First-principles data

r²SCAN+D3(BJ) predicts that trigonal TiW$_3$S$_7$Te [No. 156] has a K$_0$ of 57 GPa.
GGA-PBEsol gives tetragonal Sr$_2$RhMnN [No. 123] a K$_0$ of 65 GPa.
rev-vdW-DF2 predicts that monoclinic AuS [No. 12] has a K$_0$ of 30 GPa.
GGA-PBEsol gives orthorhombic AlNbO$_4$ [No. 63] a K$_0$ of 99 GPa.
SevenNet-0+D3(BJ) (machine-learned potential) gives rhombohedral CaS$_2$C$_2$O$_6$Br$_6$ [No. 148] a K$_0$ of 19 GPa.
r²SCAN gives cubic CrCu$_3$ [No. 221] (constrained to the CrIr$_3$ lattice) a K$_0$ of 81 GPa.
MACE-MPA-0 (machine-learned potential) gives La2AlLuO6 [Pm] a K$_0$ of 97 GPa.
SevenNet-l3i5 (machine-learned potential) gives rhombohedral Ti$_3$Ag$_3$Ni$_2$ [No. 166] a K$_0$ of 125 GPa.
PET-OMat-S (machine-learned potential) gives orthorhombic Y$_2$Ga$_3$ [No. 63] a K$_0$ of 67 GPa.
HISS gives VCu3 [P63/mmc] (remark: not the ground state) a K$_0$ of 109 GPa.
SevenNet-0 (machine-learned potential) gives hexagonal RbTlSc$_2$Te$_4$ [No. 187] a K$_0$ of 27 GPa.
PET-OMAD-S (machine-learned potential) predicts that orthorhombic BaCuGa$_2$ [No. 63] has a K$_0$ of 49 GPa.
PET-OMat-S (machine-learned potential) predicts that MnMo7 [P4/mmm] has a K$_0$ of 221 GPa.
PET-OMat-S (machine-learned potential) gives monoclinic Y$_2$FeMoCSi$_2$ [No. 8] a K$_0$ of 125 GPa.
PET-OMat-S (machine-learned potential) gives trigonal V$_2$Mn [No. 164] a K$_0$ of 211 GPa.
r²SCAN gives tetragonal MgRuCo$_2$C [No. 123] a K$_0$ of 141 GPa.
GGA-PBEsol gives FeMnAl2 [P4/mmm] a K$_0$ of 167 GPa.
SevenNet-l3i5 (machine-learned potential) gives rhombohedral Ti$_3$Ag$_3$Co$_2$ [No. 166] a K$_0$ of 143 GPa.
SevenNet-0 (machine-learned potential) predicts that monoclinic InGaAlSb$_3$ [No. 8] has a K$_0$ of 41 GPa.
PET-OMat-S (machine-learned potential) gives monoclinic CoRhAs$_2$ [No. 11] a K$_0$ of 154 GPa.
MACE-MPA-0 (machine-learned potential) predicts that monoclinic SrCd$_2$YTe$_4$ [No. 10] has a K$_0$ of 35 GPa.
PET-OMat-S (machine-learned potential) gives tetragonal TiCoNi$_2$Ge$_2$ [No. 99] (constrained to the TiPdNi$_2$Ge$_2$ lattice) a K$_0$ of 117 GPa.
MACE-MPA-0 (machine-learned potential) predicts that BaCaCu8Sb4 [C2/m] has a K$_0$ of 50 GPa.
SevenNet-0 (machine-learned potential) predicts that tetragonal W$_5$Cr$_4$ [No. 139] has a K$_0$ of 254 GPa.